1. interstitial Cl in amorphous InGaZnO4 of low density (4.75 g/cm³): hybrid DFT (HSE06) (remark: a learned potential made the glass; not checked against measurements; a lower hop is often missed; one hop doesn't show how mobile it is) standard deviation over sites of the lowest single-hop barrier (charge -1, Cl moves to another place) 0.49 eV